Computed values

DD-PBE0 on HSE06 geometries predicts that the nickel-sulfur pair (Niᵢ–S(Si)) in Si-I (charge +1, spin 1/2, about C1 symmetry, nucleus: Ni with 1 S at 2.22 Å and 5 Si at 2.28 to 2.57 Å, part of the defect and with the most spin) has a spin-up minus spin-down electron count in the atom's Voronoi cell of 0.192 electrons. DD-PBE0 on HSE06 geometries gives the yttrium-nitrogen pair (YTi–NO) in anatase TiO₂ (I4₁/amd, no. 141) (charge +1, spin 1/2, about Cs symmetry, nucleus: Y with 5 O at 2.12 to 2.26 Å and 1 N at 2.42 Å, part of the defect, 2.42 Å from the atom with the most spin) a spin-up minus spin-down electron count in the atom's Voronoi cell of 0.005 electrons. PBEsol on HSE06 geometries gives a titanium substitutional on hafnium (TiHf) in HfO₂ (Pca2₁, no. 29) (charge -1, spin 1/2, about C1 symmetry, nucleus: Ti with 7 O at 2.03 to 2.39 Å, part of the defect and with the most spin) (remark: the electron may be partly the host's own) a spin-up minus spin-down electron count in the atom's Voronoi cell of 0.847 electrons. PBEsol on HSE06 geometries gives Al on Si's site next to Y on Hf's site in HfSiO4 (I41/amd) (charge -1, spin 1/2, about Cs symmetry, nucleus: Hf with 8 O at 2.02 to 2.30 Å, 4.47 Å from the atom with the most spin) a spin-up minus spin-down electron count in the atom's Voronoi cell of -0.001 electrons. HSE06 predicts that a copper substitutional on silicon (CuSi) in 3C-SiC (3C polytype, charge +1, spin 1, about C3v symmetry, nucleus: Si with 4 C at 1.88 to 1.89 Å, 3.06 Å from the atom with the most spin, mean of 3 alike) has a spin-up minus spin-down electron count in the atom's Voronoi cell of 0.002 electrons, a site-projected net spin of s character (PAW sphere) of -0.002 electrons, a p-orbital spin population in the atom's PAW sphere of -0.005 electrons and a d-projected spin magnetization within the atom's PAW sphere of 0.006 electrons. DD-PBE0 on HSE06 geometries gives a tin substitutional on phosphorus (SnP) in 3C-GaP (charge +1, spin 1, about C3v symmetry, nucleus: Ga with 4 P at 2.35 to 2.38 Å, 5.98 Å from the atom with the most spin, mean of 6 alike) (remark: the ground state is unsure) a spin-up minus spin-down electron count in the atom's Voronoi cell of 0.016 electrons. HSE06 predicts that Ag on Hf's site in HfZrO4 (Pc) (polar orthorhombic phase, Hf and Zr in alternate (001) planes, charge 0, spin 1/2, about C1 symmetry, nucleus: Hf with 7 O at 2.09 to 2.25 Å, 3.79 Å from the atom with the most spin) has a spin-up minus spin-down electron count in the atom's Voronoi cell of 0.001 electrons and a d-projected spin magnetization within the atom's PAW sphere of 0.001 electrons. HSE06 predicts that the vacancy-aluminum pair (VO–AlY) in bixbyite Y₂O₃ (charge -1, spin 1/2, on the Y site with 6 O at a mean 2.28 Å, about C1 symmetry, nucleus: Y with 5 O at 2.15 to 2.37 Å, 3.62 Å from the atom with the most spin) has a spin-up minus spin-down electron count in the atom's Voronoi cell of 0.089 electrons, a site-projected net spin of s character (PAW sphere) of 0.005 electrons, a p-orbital spin population in the atom's PAW sphere of 0.020 electrons, a d-projected spin magnetization within the atom's PAW sphere of 0.026 electrons and an atomic f spin population ρf (PAW sphere) of 0.002 electrons. DD-PBE0 on HSE06 geometries gives N on O's site next to Zr on La's site in hexagonal La2O3 (P-3m1) (charge +3, spin 1/2, on the O site with 4 La at a mean 2.39 Å, about C1 symmetry, nucleus: La with 7 O at 2.32 to 2.75 Å and 1 N at 3.26 Å, 3.26 Å from the atom with the most spin) a spin-up minus spin-down electron count in the atom's Voronoi cell of 0.005 electrons. PBEsol on HSE06 geometries gives Ca on Zr's site next to a vacancy of O in monoclinic ZrO2 (P21/c) (charge -1, spin 1/2, on the O site with 3 Zr at a mean 2.09 Å, about C1 symmetry, nucleus: Zr with 6 O at 2.05 to 2.27 Å, 3.48 Å from the atom with the most spin) a spin-up minus spin-down electron count in the atom's Voronoi cell of 0.239 electrons. r2SCAN on HSE06 geometries predicts that C on Ge's site next to N on Ge's site in diamond-cubic Ge (Fd-3m) (at the measured lattice, charge 0, spin 1/2, about C3v symmetry, nucleus: C with 3 Ge at 1.99 Å, part of the defect and with the most spin) has a spin-up minus spin-down electron count in the atom's Voronoi cell of 0.627 electrons. r2SCAN on HSE06 geometries predicts that the silicon-silicon pair (SiAs–SiAs) in ZB GaAs (charge -1, spin 1/2, about C2v symmetry, nucleus: Si with 4 Ga at 2.38 to 2.44 Å, part of the defect and with the most spin, mean of 2 alike) (remark: probably depends on the cell's size) has a spin-up minus spin-down electron count in the atom's Voronoi cell of 0.123 electrons.